Simulation summary

HSE06 on r2SCAN geometries predicts that an O atom (bonded to 3 In and 1 Zn; 3.40 Å from the defect) at interstitial H (charge -1; as a hydroxyl; nearest metals In at 2.5 Å, Ga at 2.6 Å, Ga at 2.7 Å, In at 2.8 Å and Ga at 2.9 Å) in amorphous InGaZnO4 (remark: such values missed their lab check; a learned potential made the glass; metals trap two of the electrons, and in HSE06 such forms are almost never as stable as charge +1) has a nuclear quadrupole coupling constant C_Q of ¹⁷O of 3.16 MHz.